Computed values

β-Si3N4, substitutional Y on the Si site by DD-RSH-CAM (remark: this charge state isn't settled) -> nearest-neighbor Y-N distance (charge state -1) 2.10 Å, off-centre displacement of the Y atom at charge -1 0.18 Å